{"formula": "YAgCr2O8", "sg": "I-4", "xc": "r2SCAN+U", "volumetric mass density [g/cm^3]": 4.94, "decomposition energy (negative if stable) [meV/atom]": 7}
{"formula": "SrCoF6", "sg": "R-3m", "xc": "r2SCAN+U", "volumetric mass density [g/cm^3]": 4.45, "decomposition energy (negative if stable) [meV/atom]": -89}
{"formula": "BeZnSi2P4", "sg": "I-42m", "xc": "r²SCAN", "volumetric mass density [g/cm^3]": 2.99, "decomposition energy (negative if stable) [meV/atom]": 29, "atomisation energy per atom [eV per atom]": 3.92}
{"formula": "Ti3CSe", "sg": "Cmcm", "xc": "r²SCAN", "volumetric mass density [g/cm^3]": 5.64, "decomposition energy (negative if stable) [meV/atom]": -20, "atomisation energy per atom [eV per atom]": 5.86, "density of states at the Fermi level [per eV per atom]": 0.43}
{"formula": "moissanite-6H (SiC)", "xc": "r²SCAN", "volumetric mass density [g/cm^3]": 3.22, "decomposition energy (negative if stable) [meV/atom]": -300, "atomisation energy per atom [eV per atom]": 6.44, "experiment": "density = 3.21 g/cm³ (6H), cohesive energy = 1238.6 kJ/mol (6H, 298 K, enthalpy of atomisation from thermochemical data)"}
{"formula": "Sc2InAl2", "sg": "P4/mbm", "xc": "r²SCAN", "volumetric mass density [g/cm^3]": 4.17, "decomposition energy (negative if stable) [meV/atom]": 89, "atomisation energy per atom [eV per atom]": 3.98, "density of states at the Fermi level [per eV per atom]": 0.57}
{"formula": "Pt3CuZn4", "sg": "I4/mmm", "xc": "r²SCAN", "volumetric mass density [g/cm^3]": 13.68, "decomposition energy (negative if stable) [meV/atom]": 6, "atomisation energy per atom [eV per atom]": 3.86, "density of states at the Fermi level [per eV per atom]": 0.23}
{"formula": "Y2FeSi2", "sg": "C2/m", "xc": "r²SCAN", "volumetric mass density [g/cm^3]": 4.95, "decomposition energy (negative if stable) [meV/atom]": 23, "atomisation energy per atom [eV per atom]": 5.15, "density of states at the Fermi level [per eV per atom]": 0.41}
{"formula": "CoSnF6", "sg": "R-3", "xc": "r²SCAN", "volumetric mass density [g/cm^3]": 4.54, "decomposition energy (negative if stable) [meV/atom]": -71, "atomisation energy per atom [eV per atom]": 4.21}
{"formula": "K2TiTeS2", "sg": "Cmcm", "xc": "r2SCAN+rVV10", "volumetric mass density [g/cm^3]": 3.12, "decomposition energy (negative if stable) [meV/atom]": -22, "atomisation energy per atom [eV per atom]": 4.04}
{"formula": "orthorhombic BaCu2S2", "xc": "r²SCAN", "volumetric mass density [g/cm^3]": 5.67, "decomposition energy (negative if stable) [meV/atom]": 9, "atomisation energy per atom [eV per atom]": 4.27}
{"formula": "Cs2Ce2Se5", "sg": "Cmce", "xc": "r2SCAN+rVV10", "volumetric mass density [g/cm^3]": 5.56, "decomposition energy (negative if stable) [meV/atom]": 45, "atomisation energy per atom [eV per atom]": 4.42}
{"formula": "Tb2Fe3Si5", "sg": "P4/mnc", "xc": "r²SCAN", "volumetric mass density [g/cm^3]": 7.09, "decomposition energy (negative if stable) [meV/atom]": 6, "density of states at the Fermi level [per eV per atom]": 0.27}
{"formula": "Ca2Pd3Sb4", "sg": "I4/mmm", "xc": "r²SCAN", "volumetric mass density [g/cm^3]": 6.96, "decomposition energy (negative if stable) [meV/atom]": 20, "atomisation energy per atom [eV per atom]": 3.73, "density of states at the Fermi level [per eV per atom]": 0.41}
{"formula": "Mg6SiO8", "sg": "Fm-3m", "xc": "PBEsol", "volumetric mass density [g/cm^3]": 3.47, "decomposition energy (negative if stable) [meV/atom]": 28}
{"formula": "Zr2O", "sg": "P312", "xc": "r²SCAN", "volumetric mass density [g/cm^3]": 6.86, "decomposition energy (negative if stable) [meV/atom]": 28, "atomisation energy per atom [eV per atom]": 6.70, "density of states at the Fermi level [per eV per atom]": 0.39}